DFT results

Crystal, System, Method, Remark, Result
non-crystalline Ta2O5 with 4.7 surface OH groups per square nanometer, "reaction Ru(tmm)(CO)3 → Ru(tmm)(CO)2* + CO (Ru(tmm)(CO)3 = tricarbonyl(trimethylenemethane)ruthenium) at a full inhibitor layer of aniline (bound by aniline + OH* → C6H6N* + H2O; 3.9 per nm²), less one molecule per cell,, 1.27 nm² cell", HSE06-D3(BJ)//r2SCAN+rVV10, not checked against measurements; one patch of a glass that a learned potential made; the slab has a lower form, "ETS relative to the separated reactants 1.40 eV; Ea from the adsorbed state 2.05 eV; shift of the transition-state energy by the inhibitor, inhibited less uninhibited surface, each at its best site 0.76 eV; E(adsorbed products) − E(separated reactants) 0.98 eV; net reaction energy with reactants and products at infinite separation 1.13 eV"
non-crystalline SiO2 with 4.1 surface OH groups per square nanometer, "reaction [C6H4N3]* + Ru(tmm)(CO)3 → [C6H4N3]Ru(tmm)(CO)2* + CO (Ru(tmm)(CO)3 = tricarbonyl(trimethylenemethane)ruthenium) at a full inhibitor layer of benzotriazole (bound by benzotriazole + OH* → C6H4N3* + H2O; 2.1 per nm²), 1.45 nm² cell", rev-vdW-DF2//r2SCAN+rVV10, "not checked against measurements; from a constrained structure, not a true saddle; one patch of a glass that a learned potential made; the slab has a lower form; the true top may be higher", ETS relative to the separated reactants 0.50 eV; Ea from the adsorbed state 1.21 eV
non-crystalline Al2O3 with 7.2 surface OH groups per square nanometer, "reaction [C5H7O2]* + Mo(cht)(CO)3 → [C5H7O2]Mo(cht)(CO)2* + CO (Mo(cht)(CO)3 = tricarbonyl(cycloheptatriene)molybdenum) at a full inhibitor layer of acetylacetone (enol) (bound by Hacac + OH* → C5H7O2* + H2O; 3.6 per nm²), less one molecule per cell,, 1.11 nm² cell", HSE06-D3(BJ)//r2SCAN+rVV10, not checked against measurements; a lower path may exist; one patch of a glass that a learned potential made; the slab has a lower form; the top may be a constrained point on the way into the layer, ETS relative to the separated reactants 2.11 eV
clean (0001) facet of Ru, "reaction MoO2Cl2 → MoOCl2* + O* at a full inhibitor layer of trimethoxy(propyl)silane (bound by Si(nPr)(OMe)3 → SiC6H15O3* + ½ H2; 1.9 per nm²), 1.57 nm² cell", r2SCAN+rVV10, "not checked against measurements; the inhibitors move aside, over an unknown barrier; the top may be a constrained point on the way into the layer", "ETS relative to the separated reactants -1.29 eV; shift of the transition-state energy by the inhibitor, inhibited less uninhibited surface, each at its best site 1.78 eV"